First-principles data

Formula	Symmetry	Method	ΔHf [eV atom⁻¹]	expt.
rhombohedral HgO2Sr	R-3m	r2SCAN+rVV10	-1.88	-
SrMg3Hg	P4/nmm	GGA-PBEsol	-0.28	-
orthorhombic C6Mg2N6Os	Immm	r2SCAN+rVV10	-0.21	-
monoclinic I2La2O4Si	P2_1/c	r2SCAN+D4	-3.08	-
orthorhombic BrIPb	Aem2	rev-vdW-DF2	-0.73	-
B1 AsLa	-	r²SCAN	-1.84	formation enthalpy -73 kcal/mol (NaCl structure)
trigonal Pt2S6Ti	P-3m1	r2SCAN+rVV10	-0.79	-
tetragonal CaLi2O4Si	I-42m	r²SCAN	-2.91	-